formula & system & theory & remark & result \\
\hline
InGaZnO$_4$ (amorphous, 6.9 surface OH per nm²) & surface O atom (bonded to H, In and Zn; donating an H bond to O; 0.5 Å below the surface's top heavy atom) & HSE06 ΔSCF on r2SCAN+rVV10 geometries & its lab check passed, but had no case like this; one small patch, and a learned potential made the glass; the surface is metastable, as it has a lower form & O 1s CEBE (vs. vacuum, calibrated to one measured line) 535.84 eV; ΔE$_B$(O 1s) relative to the substrate line 1.31 eV \\
hydroxylated monoclinic HfO$_2$(001) surface (7.6 bridging OH/nm²) & surface O atom (bonded to H and 2 Hf, and to Hf of the adsorbate; 0.3 Å above the adsorbate-free surface's top heavy atom) beside reacted Hf(NMe2)4 (turned into C8H25HfN4 (with H from the slab, on Hf and O)), coverage 0.95 per nm² & HSE06 ΔSCF on r2SCAN+rVV10 geometries & its lab check passed, but had no case like this; other products may be lower & binding energy E$_b$ of the oxygen 1s level with respect to the vacuum level of the surface without adsorbates (calibrated to one measured line) 536.87 eV; ΔE$_B$(O 1s) relative to the substrate line 1.56 eV \\
(101)-oriented α-cristobalite SiO$_2$ with a single-silanol surface concentration of 4.9 × 10¹⁴ cm⁻² & O atom (in C2H7HfO2S; bonded to C and Hf; one of 2 alike) of the adsorbed product of the step O-Hf(OMe)3* + H2S → O-Hf(OMe)2(SH)* + MeOH (earlier: Hf(OMe)4 monomer binds at O-H and loses OMe as MeOH), coverage 0.61 per nm² & HSE06 ΔSCF on r2SCAN+rVV10 geometries & its lab check passed, but had no case like this; the product may have lower forms & binding energy E$_b$ of the oxygen 1s level with respect to the vacuum level of the surface without adsorbates (calibrated to one measured line) 537.18 eV; ΔE$_B$(O 1s) relative to the substrate line -0.77 eV \\
gaseous methoxo(methyl)bis(methylcyclopentadienyl)hafnium (Hf(MeCp)2Me(OMe)) & O atom (bonded to C and Hf), isolated molecule & r2SCAN ΔSCF on r2SCAN+rVV10 geometries & its lab check passed, but lacked some of these elements & O 1s CEBE (vs. vacuum, calibrated to one measured line) 536.44 eV; XPS chemical shift of O 1s vs. O bonded to 2 H in H$_2$O(g) -3.46 eV; initial-state component of the O 1s binding energy shift with respect to O coordinated by 2 H atoms in gaseous H$_2$O -0.83 eV; O 1s final-state shift (screening part only) vs. O bonded to 2 H in H$_2$O(g) -2.63 eV \\
Al$_2$O$_3$ (amorphous, 7.2 surface OH per nm²) & surface O atom (bonded to 3 Al, and to Ti of the adsorbate; 2.2 Å below the adsorbate-free surface's top heavy atom) beside intact adsorbed Ti(OMe)4, coverage 0.90 per nm² & r2SCAN ΔSCF on r2SCAN+rVV10 geometries & its lab check passed, but had no case like this; one small patch, and a learned potential made the glass; the surface is metastable, as it has a lower form & binding energy E$_b$ of the oxygen 1s level with respect to the vacuum level of the surface without adsorbates (calibrated to one measured line) 536.77 eV; ΔE$_B$(O 1s) relative to the substrate line 0.74 eV; initial-state contribution to the O 1s core-level shift relative to the substrate peak 0.95 eV; core-hole screening contribution to the O 1s BE shift relative to the substrate signal -0.21 eV \\
orthorhombic Hf$_{0.5}$Zr$_{0.5}$O$_2$ film between (001)-oriented tungsten electrodes, with 6.0 extra oxygen atoms per square nanometer & O atom (bonded to 2 Hf at 2.06 to 2.21 Å and 2 Zr at 2.22 to 2.66 Å; 2.1 Å from the defect's centre; 4.0 Å into the orthorhombic Hf0.5Zr0.5O2 from the electrode's outer plane that the polarization points away from) at an O vacancy (3.9 Å into the orthorhombic Hf0.5Zr0.5O2 from the electrode's outer plane that the polarization points away from) in a stack & LAK ΔSCF on r2SCAN geometries & atoms' shifts narrowly missed their lab check; one small model of the interface; the stack has a lower, rebuilt form; includes a wider rearrangement of the stack; the oxide's binding energies are probably too high & E$_B$(O 1s) relative to E$_F$, calibrated to one measured peak 530.85 eV \\
hydroxylated monoclinic ZrO$_2$(001) surface (7.5 bridging OH/nm²) & surface O atom (bonded to 4 Zr; 2.6 Å below the surface's top heavy atom; one of 8 alike) & HSE06 ΔSCF on r2SCAN+rVV10 geometries & its lab check passed, but had no case like this & O 1s CEBE (vs. vacuum, calibrated to one measured line) 535.49 eV; ΔE$_B$(O 1s) relative to the substrate line 0.44 eV \\
gaseous trichlorooxovanadium (VOCl3) & O atom (bonded to V), isolated molecule & RPBE ΔSCF on r2SCAN+rVV10 geometries & its lab check passed, but lacked some of these elements & O 1s CEBE (vs. vacuum, calibrated to one measured line) 538.32 eV; XPS chemical shift of O 1s vs. O bonded to 2 H in H$_2$O(g) -1.58 eV \\